DFT results

Q: What does r2SCAN give for C$_{2}$HfLu (space group #166)?
A: The K$_{0}$ is 186 GPa.

Task: estimate the r2SCAN result for AlGePt$_{2}$SiZn (space group #62).
Answer: intermediate principal plasma energy normalized to the largest 0.85, total solar absorptance of a smooth, flat surface 28 %, daylight transmittance at a film thickness of 10 nm 53 %, localized surface plasmon resonance quality factor −ε$_{1}$/ε$_{2}$ at 800 nm 2.45, R at 800 nm 86 % and reflectance contrast between polarisations at 800 nm 4 points

Task: estimate the r2SCAN result for CdGeN$_{2}$ (space group #33).
Answer: volumetric mass density 6.72 g/cm3, signed distance to the hull of all other phases (positive above) -10 meV atom⁻¹ and cohesive energy E$_{c}$ 3.72 eV per atom

Q: What does r2SCAN give for the (210) surface of BiLiSe$_{2}$ (space group #227)?
A: The surface energy σ is 0.37 J/m^2.